WMo3N4 [No. 164], under biaxial strain of +4.5% in the (0001) plane, other dimensions fixed by PET-OMat-S (machine-learned potential) => total energy per atom referenced to zero strain 93.51 meV per atom, direction-averaged in-plane stress σip (positive for tension) 29.15 GPa
HfSnO4 [No. 65], (001) plane strained biaxially by -2.25% by DFT-LDA => total energy per atom referenced to zero strain 13.90 meV per atom, direction-averaged in-plane stress σip (positive for tension) -8.278 GPa
Sc6InN7 [No. 166], (0001) plane strained biaxially by -1.5% by GGA-PBEsol => total energy per atom referenced to zero strain 8.200 meV per atom, direction-averaged in-plane stress σip (positive for tension) -7.617 GPa
TaNb3P4 [No. 5], ε = +2.25% along [100], all other strain components zero by WC => total energy per atom referenced to zero strain 10.56 meV per atom, applied uniaxial stress (σ > 0 for tension) 9.331 GPa